Calculated properties

PBEsol predicts that La2SiO5 in I41/amd has a bulk modulus B0 of 125 GPa.

PBEsol gives Zr4RhCu in Cmmm a bulk modulus B0 of 135 GPa.

MACE-MPA-0+D3(BJ) (machine-learned potential) predicts that CsRb2ReO4 in I-4 has a bulk modulus B0 of 34 GPa.

HSE06 gives Y3GaO in Pm-3m a bulk modulus B0 of 89 GPa.

PBEsol predicts that Nb4InC2Se in P-6m2 has a bulk modulus B0 of 183 GPa.

PET-MAD-S 1.6+D3(BJ) (machine-learned potential) predicts that In3AlGaSb5 in Cm has a bulk modulus B0 of 46 GPa.

PBEsol gives Mo2BSn in P6_3/mmc a bulk modulus B0 of 187 GPa.

PBEsol predicts that Cs2TlInO4 in P2/m has a bulk modulus B0 of 86 GPa.

PET-OMat-S (machine-learned potential) gives SrCaPt2Ga4 in Amm2 a bulk modulus B0 of 63 GPa.

PBEsol gives magnesium germanium nitride in P3m1 a bulk modulus B0 of 139 GPa.

rVV10 gives Hf3Se2 in I4/mmm a bulk modulus B0 of 63 GPa.

MACE-MPA-0+D3(BJ) (machine-learned potential) predicts that yttrium niobate in P2/c has a bulk modulus B0 of 151 GPa.